reaction Ru(acac)* → Ru(CH3C(O)CHC(CH2)O)* + H* on Ru(10-15), acac: acetylacetonate by r²SCAN+rVV10//rev-vdW-DF2 (remark: this method puts whole depositions too far uphill) => reaction energy (each species adsorbed separately) -0.78 eV